Calculated properties

[LDA] Ag3Cu3Sn2 in Pm, -1.5% uniaxial strain along [010]: density of states within about 0.2 eV of the Fermi level = 0.276 states/eV per atom, energy relative to the unstrained cell = 1.123 meV/atom, uniaxial stress, positive in tension = -1.109 GPa
[rev-vdW-DF2] PtCu2Al6 in I4/mmm, at 3 GPa: density of states within about 0.2 eV of the Fermi level = 0.290 states/eV per atom
[LDA] LiTi3Se6 in P-3m1, on the lattice of LiTi3S6: density of states within about 0.2 eV of the Fermi level = 0.395 states/eV per atom
[rev-vdW-DF2] W2Ta in Fmmm, on the lattice of W2Mo: density of states within about 0.2 eV of the Fermi level = 0.422 states/eV per atom, mean Fermi velocity = 8.315 10⁵ m/s